Calculated properties

According to r2SCAN, the (201) surface of brannerite-type CdV2O6 (C2/m) has an E_surf of 0.69 J/m².